Simulation summary

We ran DFT (r2SCAN) on TiCrAl in Imma and found that its density is 4.45 g/cm3, its decomposition energy (negative if stable) is 105 meV atom⁻¹, its cohesion energy is 4.11 eV per atom and its density of states at the Fermi level is 0.62 per eV per atom.